Simulation summary

r2SCAN meta-GGA gives BaZrB$_2$O$_6$ (R-3c, No. 167) an average Ba vibrational frequency ω$_{av}$ of 87 1/cm, an average Zr vibrational frequency ω$_{av}$ of 228 1/cm, an average B vibrational frequency ω$_{av}$ of 901 1/cm and an average O vibrational frequency ω$_{av}$ of 475 1/cm.
r2SCAN meta-GGA predicts that FeHfGe (P-62m, No. 189) has an average Hf vibrational frequency ω$_{av}$ of 124 1/cm, an average Fe vibrational frequency ω$_{av}$ of 194 1/cm and an average Ge vibrational frequency ω$_{av}$ of 209 1/cm.
r2SCAN meta-GGA predicts that Cu$_2$BaF$_8$ (C2, No. 5) has an average Ba vibrational frequency ω$_{av}$ of 86 1/cm, an average Cu vibrational frequency ω$_{av}$ of 291 1/cm and an average F vibrational frequency ω$_{av}$ of 295 1/cm.
r2SCAN meta-GGA gives Li$_2$BH$_6$N (R-3, No. 148) an average Li vibrational frequency ω$_{av}$ of 342 1/cm, an average B vibrational frequency ω$_{av}$ of 575 1/cm, an average N vibrational frequency ω$_{av}$ of 448 1/cm and an average H vibrational frequency ω$_{av}$ of 1408 1/cm.